Calculated properties

compound & case & theory & remark & result \\
\hline
clean (100) surface of silicon with p(2×2) ordering of buckled dimers & surface Si atom (bonded to 3 Si, and to O of the adsorbate; 0.4 Å below the adsorbate-free surface's top heavy atom) beside intact adsorbed acetone, 0.85 nm⁻² coverage & HSE06 ΔSCF on r2SCAN+rVV10 geometries & - & silicon 2p3/2 ionisation energy referred to the adsorbate-free surface's vacuum level after calibration against a single measured line 104.67 eV; Si 2p3/2 binding energy shift relative to the substrate peak 0.38 eV \\
bare NiSi(010), in the setting Pnma, whose b is the shortest axis & surface Si atom (bonded to 4 Ni and Si, and to Si of the adsorbate; 0.1 Å above the adsorbate-free surface's top heavy atom; one of 2 alike) beside reacted SiH3 (split into SiH2 (on Ni and Si) and H (on Si)), coverage 0.89 per nm² & r2SCAN ΔSCF on r2SCAN+rVV10 geometries & its lab check passed, but had no case like this; the thin slab distorts; the surface is metastable, as it has a lower form; other products may be lower & Si 2p3/2 binding energy (referenced to the Fermi level, calibrated to one measured line) 98.98 eV; Si 2p3/2 binding energy shift relative to the substrate peak -0.59 eV; Si 2p3/2 core-level shift excluding final-state screening, relative to the same line of the substrate -0.58 eV; core-hole screening contribution to the Si 2p3/2 BE shift relative to the substrate signal -0.01 eV \\
F-terminated amorphous SiO$_2$ (4.1 F nm⁻²) & surface Si atom (bonded to 3 O, and to O of the adsorbate; 3.3 Å below the adsorbate-free surface's top heavy atom) beside reacted Hf(OMe)4 (split into C3H9HfO3 (on O) and CH3O (on Si)), 0.69 nm⁻² coverage & PBEsol ΔSCF on r2SCAN+rVV10 geometries & its lab check passed, but had no case like this; one small patch, and a learned potential made the glass; the surface is metastable, as it has a lower form; other products may be lower & silicon 2p3/2 ionisation energy referred to the adsorbate-free surface's vacuum level after calibration against a single measured line 108.95 eV; Si 2p3/2 binding energy shift relative to the substrate peak -0.30 eV \\
Mo(110) with half a monolayer of O adsorbed at three-fold hollows in a (2×1) pattern & Si atom (bonded to 3 H, and to 2 Mo of the surface) of intact adsorbed Si2H6, 0.89 nm⁻² coverage & r2SCAN ΔSCF on r2SCAN+rVV10 geometries & its lab check passed, but had no case like this; partly dissociated, with a bond stretched by over 18% & Si 2p3/2 binding energy (referenced to the Fermi level, calibrated to one measured line) 99.39 eV \\
bare C54-TiSi2(001) & Si atom (in C3H9Si; bonded to 3 C, and to Si of the surface) of reacted SiMe3Cl (split into C3H9Si (on Si and Ti) and Cl (on Ti)), coverage 0.64 per nm² & r2SCAN ΔSCF on r2SCAN+rVV10 geometries & its lab check passed, but had no case like this; the thin slab distorts; the surface is metastable, as it has a lower form; other products may be lower & Si 2p3/2 binding energy (referenced to the Fermi level, calibrated to one measured line) 100.08 eV; Si 2p3/2 binding energy shift relative to the substrate peak 1.10 eV; Si 2p3/2 core-level shift excluding final-state screening, relative to the same line of the substrate 0.14 eV; core-hole screening contribution to the Si 2p3/2 BE shift relative to the substrate signal 0.96 eV \\
bare CoSi$_2$(111) slab whose topmost trilayer is Si–Co–Si & surface Si atom (bonded to 3 Co, and to O of the adsorbate; 0.1 Å above the adsorbate-free surface's top heavy atom) beside intact adsorbed SiMe3(OMe), 0.91 nm⁻² coverage & PBEsol ΔSCF on r2SCAN+rVV10 geometries & its lab check passed, but had no case like this & Si 2p3/2 binding energy (referenced to the Fermi level, calibrated to one measured line) 99.70 eV; Si 2p3/2 binding energy shift relative to the substrate peak 0.12 eV \\
bare β-Si3N4(0001) & surface Si atom (bonded to 3 N, and to C of the adsorbate; 0.2 Å below the adsorbate-free surface's top heavy atom; one of 3 alike) beside reacted GaMe3 (split into Ga (on N) and 3 × CH3 (on Si)), coverage 0.67 per nm² & r2SCAN ΔSCF on r2SCAN+rVV10 geometries & its lab check passed, but had no case like this; the surface is metastable, as it has a lower form; other products may be lower & silicon 2p3/2 ionisation energy referred to the adsorbate-free surface's vacuum level after calibration against a single measured line 106.98 eV; Si 2p3/2 binding energy shift relative to the substrate peak 0.17 eV; Si 2p3/2 core-level shift excluding final-state screening, relative to the same line of the substrate 0.13 eV; core-hole screening contribution to the Si 2p3/2 BE shift relative to the substrate signal 0.04 eV \\
Si0.5Ge0.5(100)-(2×1), with one H on each dimer atom & surface Si atom (bonded to H and 2 Si, and to C of the adsorbate; 0.1 Å below the adsorbate-free surface's top heavy atom) beside reacted InMe3 (split into CH3In (on Ge) and 2 × CH3 (on Si)), coverage 0.82 per nm² & HSE06 ΔSCF on r2SCAN+rVV10 geometries & its lab check passed, but had no case like this; one random arrangement of the alloy; other products may be lower & silicon 2p3/2 ionisation energy referred to the adsorbate-free surface's vacuum level after calibration against a single measured line 104.31 eV; Si 2p3/2 binding energy shift relative to the substrate peak 0.31 eV \\